Computed values

An O atom (bonded to 3 In; 3.33 Å from the defect) at interstitial H (charge +1; as a hydroxyl; nearest metals Zn at 2.4 Å, Zn at 2.5 Å, Zn at 2.6 Å, In at 2.8 Å and In at 3.6 Å) in amorphous multicomponent oxide with In, Ga and Zn cations in a mole ratio of 4:2:3 was studied in r²SCAN (remark: such values missed their lab check; a learned potential made the glass; includes a lasting rearrangement of the glass), where its quadrupole coupling C_Q of ¹⁷O equals 4.13 MHz and its field-gradient asymmetry η equals 0.45.